r2SCAN on r2SCAN+rVV10 geometries predicts that a Cl atom (bonded to Hf, and to Zr of the surface; one of 2 alike) of intact adsorbed HfCl4 on hydroxylated monoclinic ZrO2(-111), with 4.5 bridging OH per nm² (coverage 0.75 per nm²) (remark: a bond of the surface opens) has a Q_Bader of Cl (ground state) of -0.67 e, an atoms-in-molecules (AIM) charge on Cl with the core vacancy present and its charge counted of 0.03 e, a Bader electrons gained by the adsorbate upon core-hole creation (overestimates the charge transfer) of 0.17 and a range (max − min) of Cl 2p3/2 shifts over like atoms in the initial-state approximation of 0.08 eV.

r2SCAN on r2SCAN+rVV10 geometries gives a Cl atom (in Cl2Ti; bonded to Ti, and to 3 Mo of the surface) of the adsorbed product of the step TiCl3* → TiCl2* + Cl* (earlier: TiCl4 dissociates at its bond to Cl) on clean Mo(110) (at a coverage of 0.89/nm²) (remark: the product may have lower forms) a Q_Bader of Cl (ground state) of -0.72 e, an atoms-in-molecules (AIM) charge on Cl with the core vacancy present and its charge counted of -0.17 e and a Bader electrons gained by the adsorbate upon core-hole creation (overestimates the charge transfer) of 0.62.

r2SCAN on r2SCAN+rVV10 geometries predicts that a Cl atom (bonded to Nb) of intact adsorbed NbCl5 on clean Ru(0001) (at a coverage of 0.99/nm²) has a Q_Bader of Cl (ground state) of -0.57 e.

r2SCAN on r2SCAN+rVV10 geometries gives a Cl atom (bonded to Al and 2 Ru of the surface) of reacted SiH3Cl (split into SiH (on Ru), 2 × H (on Ru) and Cl (on Al and Ru)) on clean (110)-oriented RuAl surface (at a coverage of 1.00/nm²) (remark: other products may be lower) a Q_Bader of Cl (ground state) of -0.64 e, an atoms-in-molecules (AIM) charge on Cl with the core vacancy present and its charge counted of -0.12 e and a Bader electrons gained by the adsorbate upon core-hole creation (overestimates the charge transfer) of 0.57.

r2SCAN on r2SCAN+rVV10 geometries gives a Cl atom (in ClMoO2; bonded to Mo) of reacted MoO2Cl2 (split into ClMoO2 (on F, O and Zn) and Cl (on Zn)) on fluorinated wurtzite ZnO(10-10), with 11.9 F per nm² (at a coverage of 0.75/nm²) (remark: the surface is metastable, as it has a lower form; other products may be lower) a Q_Bader of Cl (ground state) of -0.45 e, an atoms-in-molecules (AIM) charge on Cl with the core vacancy present and its charge counted of 0.14 e and a Bader electrons gained by the adsorbate upon core-hole creation (overestimates the charge transfer) of 0.28.

r2SCAN on r2SCAN+rVV10 geometries predicts that a Cl atom (in ClGe; bonded to Ge) of reacted GeCl4 (split into ClGe (on Ir) and 3 × Cl (on Ir)) on Ir(111), with a quarter layer of O in fcc hollows (2×2) (coverage 0.98 per nm²) (remark: other products may be lower) has a Q_Bader of Cl (ground state) of -0.41 e, an atoms-in-molecules (AIM) charge on Cl with the core vacancy present and its charge counted of 0.09 e and a Bader electrons gained by the adsorbate upon core-hole creation (overestimates the charge transfer) of 0.86.

r2SCAN meta-GGA predicts that Cl replacing N at the metal-centered coherent twin boundary (cations on the twin plane), (111), in cubic TiN (Fm-3m) has a chlorine Bader net charge at the nearest site to the fault plane of -0.90 e, a nearest-neighbor distance of Cl on the site nearest the fault plane of 2.36 angstrom, a net atomic charge of Cl from Bader analysis, far from the fault of -0.87 e, a shortest bond length of Cl in the bulk-like region away from the fault of 2.38 angstrom and a defect relaxation volume away from the fault, in the bulk-like region of 11.9 Å3.

r2SCAN on r2SCAN+rVV10 geometries gives a Cl atom (bonded to Mo; one of 2 alike) of intact adsorbed MoOCl4 on clean α-Al2O3(0001) surface (at a coverage of 0.73/nm²) (remark: partly dissociated, with a bond stretched by over 18%; a bond of the surface opens; less sure, as electrons probably drifted into a level that the hole pulls down; a charge-transfer final state, so the main line may lie higher) an atoms-in-molecules (AIM) charge on Cl with the core vacancy present and its charge counted of 0.12 e and a Bader electrons gained by the adsorbate upon core-hole creation (overestimates the charge transfer) of 0.42.

r2SCAN meta-GGA gives the (Cl_O–N_O) defect complex in beta-Ga2O3 (C2/m) (charge 0, on the O site with 3 Ga at 1.84 to 1.94 Å and the O site with 4 Ga at 1.87 to 2.07 Å, atom: Cl with 3 Ga at 2.23 to 2.44 Å and 2 O at 2.82 Å, part of the defect) a QTAIM atomic charge of Cl in the ground state of -0.65 e.

r2SCAN on r2SCAN+rVV10 geometries predicts that a Cl atom (in Cl2Hf; bonded to Hf; one of 2 alike) of the adsorbed product of the step N-H* + N-HfCl3* → (N)2HfCl2* + HCl (earlier: HfCl4 binds at N-H and loses Cl as HCl) on β-Si3N4 (0001) facet functionalized with NH2 at 6.0/nm² and NH at 6.0/nm² (at a coverage of 0.67/nm²) (remark: the product may have lower forms) has a Q_Bader of Cl (ground state) of -0.71 e, an atoms-in-molecules (AIM) charge on Cl with the core vacancy present and its charge counted of 0.05 e, a Bader electrons gained by the adsorbate upon core-hole creation (overestimates the charge transfer) of 0.27 and a range (max − min) of Cl 2p3/2 shifts over like atoms in the initial-state approximation of 0.24 eV.

r2SCAN on r2SCAN+rVV10 geometries predicts that a Cl atom (bonded to 3 W of the surface; one of 2 alike) of the adsorbed product of the step MoO2Cl* → MoO2* + Cl* (earlier: MoO2Cl2 dissociates at its bond to Cl) on clean W(110) (at a coverage of 0.88/nm²) (remark: the product may have lower forms) has a Q_Bader of Cl (ground state) of -0.62 e, an atoms-in-molecules (AIM) charge on Cl with the core vacancy present and its charge counted of -0.11 e, a Bader electrons gained by the adsorbate upon core-hole creation (overestimates the charge transfer) of 0.54 and a range (max − min) of Cl 2p3/2 shifts over like atoms in the initial-state approximation of 0.09 eV.

r2SCAN on r2SCAN+rVV10 geometries predicts that a Cl atom (in ClF, which has no bond to the surface; bonded to F) of reacted ClF3 (split into ClF (with no bond to the surface), CH3F (with CH3 from the slab, with no bond to the surface) and F (on Si)) on amorphous SiO2 with 4.1 Si-CH3 per nm² (coverage 0.69 per nm²) (remark: one small patch, and a learned potential made the glass; other products may be lower; less sure, as electrons probably drifted into a level that the hole pulls down; a charge-transfer final state, so the main line may lie higher) has an atoms-in-molecules (AIM) charge on Cl with the core vacancy present and its charge counted of 0.63 e and a Bader electrons gained by the adsorbate upon core-hole creation (overestimates the charge transfer) of 0.57.

r2SCAN on r2SCAN+rVV10 geometries gives a Cl atom (in Cl4Ta; bonded to Ta; one of 3 alike) of reacted TaCl5 (split into Cl4Ta (on Si) and Cl (on Si)) on adsorbate-free Si(100) with buckled Si-Si dimers in a p(2×2) arrangement (at a coverage of 0.85/nm²) (remark: other products may be lower; less sure, as electrons probably drifted into a level that the hole pulls down) an atoms-in-molecules (AIM) charge on Cl with the core vacancy present and its charge counted of 0.03 e and a Bader electrons gained by the adsorbate upon core-hole creation (overestimates the charge transfer) of 0.40.

r2SCAN on r2SCAN+rVV10 geometries gives a Cl atom (in Cl4Mo; bonded to Mo, and to Hf of the surface; Cl-Mo 2.50 Å, Cl-surface Hf 2.68 Å; one of 2 alike) of the adsorbed product of the step O-H* + MoCl5 → O-MoCl4* + HCl on HfO2(-111) (monoclinic, hydroxylated, 2.3 terminal OH nm⁻² + 2.3 bridging OH nm⁻²) (at a coverage of 0.76/nm²) (remark: the product may have lower forms) a Q_Bader of Cl (ground state) of -0.63 e, an atoms-in-molecules (AIM) charge on Cl with the core vacancy present and its charge counted of 0.02 e, a Bader electrons gained by the adsorbate upon core-hole creation (overestimates the charge transfer) of 0.20 and a range (max − min) of Cl 2p3/2 shifts over like atoms in the initial-state approximation of 0.15 eV.

r2SCAN meta-GGA predicts that an added Cl atom (bonded to 3 Mo at 2.44 to 2.62 Å; 2.0 Å into the amorphous SiO2 from the electrode's outer plane) at Cl on O's site (2.0 Å into the amorphous SiO2 from the electrode's outer plane) in a stack of Mo(110)/a-SiO2/Mo(110) stack with 1.8 extra O atoms per nm² (remark: one small model of the interface; the stack has a lower, rebuilt form; includes a wider rearrangement of the stack; atoms move off their sites) has a topological (Bader) charge of Cl in the ground state of -0.60 e and an electron accumulation on the atom upon its core ionization, counted over bands within approx. 1 eV of the Fermi level of -0.01.

r2SCAN on r2SCAN+rVV10 geometries predicts that a Cl atom (bonded to 3 Cu of the surface) of reacted SiHCl3 (split into Cl2HSi (on Cu) and Cl (on Cu)) on clean Cu(111) (at a coverage of 1.14/nm²) (remark: other products may be lower) has a Q_Bader of Cl (ground state) of -0.54 e, an atoms-in-molecules (AIM) charge on Cl with the core vacancy present and its charge counted of -0.03 e and a Bader electrons gained by the adsorbate upon core-hole creation (overestimates the charge transfer) of 0.56.

r2SCAN meta-GGA predicts that Cl_S at the (0001) I2 stacking fault in hexagonal CdS (P6_3mc) (q = +1) has a chlorine Bader net charge at the nearest site to the fault plane of -0.67 e, a nearest-neighbor distance of Cl on the site nearest the fault plane of 2.779 angstrom, a net atomic charge of Cl from Bader analysis, far from the fault of -0.67 e and a shortest bond length of Cl in the bulk-like region away from the fault of 2.776 angstrom.

r2SCAN on r2SCAN+rVV10 geometries predicts that a Cl atom (bonded to Si) of intact adsorbed SiCl4 on clean NiSi(010) (Pnma setting, b the shortest axis) (at a coverage of 0.89/nm²) (remark: the thin slab distorts; the surface is metastable, as it has a lower form; at best metastable, as a reacted form is lower) has a Q_Bader of Cl (ground state) of -0.72 e.

r2SCAN on r2SCAN+rVV10 geometries predicts that a Cl atom (bonded to Al, and to Rh of the surface) of intact adsorbed AlMeCl2 on clean Rh(111) (at a coverage of 1.01/nm²) has a Q_Bader of Cl (ground state) of -0.67 e, an atoms-in-molecules (AIM) charge on Cl with the core vacancy present and its charge counted of -0.08 e and a Bader electrons gained by the adsorbate upon core-hole creation (overestimates the charge transfer) of 0.53.

r2SCAN on r2SCAN+rVV10 geometries gives a Cl atom (in Cl3MoO; bonded to Mo, and to Al of the surface; one of 3 alike) of the adsorbed product of the step MoOCl4 → MoOCl3* + Cl* on clean Al(111) (at a coverage of 0.91/nm²) (remark: the product may have lower forms) a Q_Bader of Cl (ground state) of -0.74 e, an atoms-in-molecules (AIM) charge on Cl with the core vacancy present and its charge counted of -0.11 e, a Bader electrons gained by the adsorbate upon core-hole creation (overestimates the charge transfer) of 0.54 and a range (max − min) of Cl 2p3/2 shifts over like atoms in the initial-state approximation of 0.26 eV.

r2SCAN on r2SCAN+rVV10 geometries predicts that a Cl atom (bonded to Al of the surface) of reacted SiCl4 (split into Cl3Si (on Al and N) and Cl (on Al)) on bare AlN(10-10) (coverage 1.08 per nm²) (remark: other products may be lower) has a Q_Bader of Cl (ground state) of -0.81 e, an atoms-in-molecules (AIM) charge on Cl with the core vacancy present and its charge counted of -0.02 e and a Bader electrons gained by the adsorbate upon core-hole creation (overestimates the charge transfer) of 0.16.

r2SCAN meta-GGA gives the (Cl_Se–H_i) defect complex in 2H-WSe2 (P6_3/mmc) (2H polytype, at the measured lattice, charge 0, atom: Cl with 2 W at 2.54 Å and 2 Se at 2.93 Å, part of the defect) a QTAIM atomic charge of Cl in the ground state of -0.55 e.

r2SCAN on r2SCAN+rVV10 geometries predicts that a Cl atom (bonded to Mo) of intact adsorbed MoCl5 on clean Co(0001) (at a coverage of 1.19/nm²) (remark: at best metastable, as a reacted form is lower; a charge-transfer final state, so the main line may lie higher) has an atoms-in-molecules (AIM) charge on Cl with the core vacancy present and its charge counted of 0.01 e and a Bader electrons gained by the adsorbate upon core-hole creation (overestimates the charge transfer) of 0.86.

r2SCAN on r2SCAN+rVV10 geometries predicts that a Cl atom (bonded to Mo, and to Mg of the surface) of intact adsorbed MoO2Cl2 on bare MgO(100) (coverage 0.71 per nm²) (remark: a bond of the surface opens) has a Q_Bader of Cl (ground state) of -0.66 e, an atoms-in-molecules (AIM) charge on Cl with the core vacancy present and its charge counted of 0.02 e and a Bader electrons gained by the adsorbate upon core-hole creation (overestimates the charge transfer) of 0.18.